First-principles data

Formula  Symmetry  System  Method  Remark  Result
delafossite CuLaO<sub>2</sub>  -  tungsten incorporated on the lanthanum sublattice, 1 out of 8  HSE  doubtful: it includes the strain energy of another functional's geometry  substitution energy 7.32 eV
monoclinic ZrHfS<sub>4</sub>  P2/m, monoclinic  -  TPSSh  doubtful: the step to a band edge, which was taken from another method's bands, may not hold here  calculated E<sub>gap</sub> 1.59 eV